Calculations on monoclinic ordered Mg₀.₅Zn₀.₅Se (No. 8) with HSE06@PBE yield a calculated band gap of 3.0 eV.

In experiments on SrHfO3 (cubic perovskite, Pm-3m) at ambient pressure, the band gap is 6.1 eV. With PBE0@PBE, we obtain for cubic perovskite SrHfO₃ (at 3 GPa) a calculated band gap of 6.3 eV.

Calculations on trigonal In₅AlSb₆ (No. 156) with optB88-vdW yield a calculated band gap of 0.0 eV.

Calculations on tetragonal Na₃V₆N₁₁ (No. 100) with AM05 yield a calculated band gap of 0.8 eV.

With GFN1-xTB (tight binding), we obtain for tetragonal Si₂C₃ (No. 119) a calculated band gap of 1.8 eV.

With HSE06, we obtain for monoclinic ordered Hf₀.₂₅Ti₀.₇₅O₂ (No. 8) (shear strain of +1.2% between the [001] and [010] directions) a calculated band gap of 4.5 eV.

Calculations on TiSiC2 (P63mc) (+3% biaxial strain in the (0001) plane) with RPBE yield a calculated band gap of 1.1 eV.

With PBEsol, we obtain for tetragonal Pb₄C₃Ge (No. 115) (at 4 GPa) a calculated band gap of 0.0 eV.

As measured, CdTe (F-43m) has a band gap of 1.5 eV (zinc blende). With GW (G0W0@PBEsol), we obtain for CdTe a calculated band gap of 1.3 eV.

With LDA, we obtain for W2MoSi6 (C222) a calculated band gap of 0.0 eV.

In the lab, Ga2O3 (R-3c) shows a band gap of 5.1 eV (α, corundum). Calculations on corundum-type Ga₂O₃ with HSE06@PBE yield a calculated band gap of 4.4 eV.

Calculations on monoclinic ordered SnS₁.₅Se₀.₅ (No. 8) (Cm site ordering, fraction of unlike pairs = 38%) with HSE06@PBE yield a calculated band gap of 1.5 eV.

In experiments on ZnTe (F-43m), the band gap is 2.3 eV (zincblende). Calculations on ZnTe with PBE0 yield a calculated band gap of 2.6 eV.

Calculations on tetragonal La₂S₂Te (No. 139) (at 4 GPa) with HSE06@PBE yield a calculated band gap of 1.8 eV.

With PBEsol0, we obtain for CdZn5Te6 (P3m1) a calculated band gap of 2.6 eV.

Calculations on monoclinic Y₂HfTiO₇ (No. 12) (C2/m site ordering, fraction of unlike pairs = 0%) with HSEsol yield a calculated band gap of 5.4 eV.